* ordered Ta₁.₅Nb₀.₅O₅ (Pmm2), point defect W_Ta (7-fold site), 1 out of 6: DFT (PBEsol) (remark: doubtful) net spin magnetisation per cell 0.000 μB, maximum atom-resolved spin moment 0.000 μB
* RbNbSe3 (Pm), neutral Nb vacancy, 30-atom cell: rSCAN net spin magnetisation per cell 0.928 μB, maximum atom-resolved spin moment 0.138 μB
* MoSe2, P substituting for Se in a sheet, 7.14% P: DFT (PBEsol) net spin magnetisation per cell 1 μB, maximum atom-resolved spin moment 0.212 μB
* Si9Ge3N16 (P1), neutral N vacancy (site 5 of 16), 28-atom cell: DFT (r2SCAN) net spin magnetisation per cell 1 μB, maximum atom-resolved spin moment 0.104 μB
* Sr₂MgB₂S₆ (C2/m), point defect N_S (3-fold site), 1 out of 18: DFT (PBEsol) net spin magnetisation per cell 1 μB, maximum atom-resolved spin moment 0.315 μB
* ordered Zr₀.₂₅Hf₀.₇₅O₂ (P4̄m2), vanadium-for-Hf substitution (site 1 of 2), 1 out of 6: PW91 net spin magnetisation per cell 1 μB, maximum atom-resolved spin moment 0.998 μB
* Ni₃Zn₂O₈ (P6₃mc), neutral point defect V_Zn (4-fold site), 26-atom supercell: DFT (r2SCAN) net spin magnetisation per cell 2 μB, maximum atom-resolved spin moment 0.424 μB
* LiH₂OBr (Cmcm), point defect Se_Br, 1 out of 8: DFT (PBEsol) net spin magnetisation per cell 1 μB, maximum atom-resolved spin moment 0.345 μB
* CdZn2In2O6 (R3m), neutral Zn-on-In antisite (5-fold site), 44-atom cell: optB88-vdW net spin magnetisation per cell 0.996 μB, maximum atom-resolved spin moment 0.385 μB
* InAlN2 (P3m1), neutral Al vacancy (site 2 of 2), 32-atom cell: DFT (PBE) (remark: doubtful: the moment doesn't fit the electron count, so bands are partly filled on this k-mesh) net spin magnetisation per cell 2.439 μB, maximum atom-resolved spin moment 0.444 μB
* MnSiN₂ (Pna2₁), point defect Bi_Si, 1 out of 8: DFT (PBEsol) net spin magnetisation per cell 1 μB, maximum atom-resolved spin moment 4.031 μB
* Ge3Si3N8 (Pm), C substituting for N (site 4 of 8), 1 in 16: DFT (LDA) net spin magnetisation per cell 1 μB, maximum atom-resolved spin moment 0.559 μB